Pa-3 SrN2O6(111) on P63/mmc MoS2(0001) by r²SCAN+rVV10 with HSE06 band edges → valence offset (film less substrate) -4.04 eV, conduction offset (film less substrate) 0.296 eV
Ir(001) on ThO2(110) (fluorite structure) by r²SCAN+rVV10 → spacing 2.26 Å
film of tetragonal MoSi2(101) on rhombohedral NaNO3(0001) by r²SCAN+rVV10 (remark: this method failed a lab check: work of separation) → work of separation 1.43 J/m²
film of cubic C(111) on α-Mg3Sb2(10-11) by r²SCAN+rVV10 → shortest distance across 2.16 Å
CaMoO4(001) (scheelite type) with an Au(111) overlayer by r²SCAN+rVV10 → spacing 2.59 Å
film of hexagonal AgCoO2(0001) on trigonal SrGeTeO6(0001) by r²SCAN+rVV10 with HSE06 band edges → valence offset (film less substrate) 3.08 eV, conduction offset (film less substrate) 0.632 eV
Ca2CdAs2 (space group Cm) by r2SCAN → bulk modulus 50 GPa
Ga0.4375Al0.5625N/GaN heterostructure grown on In0.125Ga0.875N(0001) by HSE06 + SOC → electron barrier from the first layer into the second -0.644 eV, calculated first layer's gap 3.96 eV, calculated second layer's gap 3.04 eV
2D heterostructure MgI2/MoSeS by HSE06 with r²SCAN's spin-orbit shift → calculated lower sheet's gap 1.94 eV, calculated upper sheet's gap 4.25 eV
film of cubic LaP(100) on rock-salt NiO(100) by r²SCAN+rVV10 → work of separation 0.961 J/m², shortest distance across 2.72 Å, interface dipole -0.148 eV
Sc6SiS4 (space group Cmcm) by r2SCAN → bulk modulus 97 GPa
P42/mnm TiO2(110) on Pnnm PtO2(010) by r²SCAN+rVV10 → work of separation 0.399 J/m², shortest distance across 2.09 Å, interface dipole -1.13 eV
film of orthorhombic MgSiN2(010) on trigonal La2O3(01-11) by r²SCAN+rVV10 with HSE06 band edges → valence offset (film less substrate) 0.694 eV, conduction offset (film less substrate) 1.01 eV
film of fcc Pb(100) on orthorhombic Sb2Se3(101), lattice match 2 by r²SCAN+rVV10 (remark: this method failed a lab check: work of separation) → work of separation 0.402 J/m²
Fd-3m C(111) on Fm-3m Tl2PtCl6(111) by r²SCAN+rVV10 with HSE06 band edges → valence offset (film less substrate) 0.322 eV, conduction offset (film less substrate) 3.07 eV
film of post-perovskite CaPtO3(010) on orthorhombic Ca2SnO4(010) by r²SCAN+rVV10 → work of separation 2.21 J/m², shortest distance across 2.19 Å, interface dipole -2.01 eV
Sn3Ta on amorphous HfO2 by r2SCAN (remark: a learned potential made the glass; this method failed a lab check: effective work function on HfO₂) → effective work function 4.16 eV
TiN(100) contact to single-layer GaS by r²SCAN+rVV10 → unrelaxed work of separation 0.719 J/m², spacing 2.76 Å, work function of the contact 2.87 eV, change of vacuum level on adding the sheet 0.965 eV
Cmcm ScSi(010) on F-43m InSb(110) by r²SCAN+rVV10 (remark: this method failed a lab check: work of separation) → work of separation 1.10 J/m²
PdCoO2 on InGaAs2(110) by r²SCAN with HSE06 band edges (remark: this method failed a lab check: a barrier's change between two contacts on one III–V crystal; this method failed a lab check: a barrier's change between two nitrides or other such compounds on Si or Ge) → electron barrier -0.00594 eV, hole barrier 0.525 eV
film of tetragonal Sr2TiO4(001) on cubic AlP(100) by r²SCAN+rVV10 with HSE06 band edges → valence offset (film less substrate) -2.34 eV, conduction offset (film less substrate) -1.07 eV
HfN(110) (rock salt type) with a Cu(111) overlayer by r²SCAN+rVV10 → work of separation 3.10 J/m², work of adhesion (at most twice the metal's surface energy) 3.10 J/m², contact angle 47.7 degrees, spacing 2.18 Å
film of fcc Ag(111) on cubic LaZn(111) by r²SCAN+rVV10 → work of separation 2.04 J/m², shortest distance across 2.56 Å, contact potential 1.02 eV
fcc Cu(110)/cubic SrZrO3(110) stack, lattice match 2 by r²SCAN+rVV10 with HSE06 band edges (remark: this method failed a lab check: a barrier's change between two metals on one substrate) → electron barrier 1.12 eV, hole barrier 3.73 eV
P4/ncc Sr3SiO5(101) on C2/c BiO2(11-1) by r²SCAN+rVV10 with HSE06 band edges → valence offset (film less substrate) 1.11 eV, conduction offset (film less substrate) 4.41 eV
film of Ru2Si on Ge(111) by r²SCAN with HSE06 band edges → electron barrier 0.776 eV, hole barrier -0.123 eV
Na0.5K0.5TaO3/SrSnO3 heterostructure grown on LaScO3(001) by a dielectric-dependent hybrid + SOC (remark: this method failed a lab check: barrier for electrons) → electron barrier from the first layer into the second -0.00517 eV
film of Pt2Ge on Ge(111) by r²SCAN with HSE06 band edges → electron barrier 0.731 eV, hole barrier -0.0780 eV
P63/mcm Ti5Si3(10-10) on Pm-3m MgAg(100) by r²SCAN+rVV10 → work of separation 2.97 J/m², shortest distance across 2.49 Å, contact potential -0.148 eV
a-HfO2 with a MoPt overlayer by r²SCAN with HSE06 band edges (remark: a learned potential made the glass; doubtful) → hole barrier 3.62 eV
P63/mmc Hf(10-10) on Pna21 CdP2(100), fit 2 by r²SCAN+rVV10 → shortest distance across 2.46 Å, interface dipole 0.336 eV
film of bcc Na(110) on orthorhombic PtSi(101) by r²SCAN+rVV10 → work of separation 1.73 J/m², shortest distance across 2.91 Å, contact potential -2.18 eV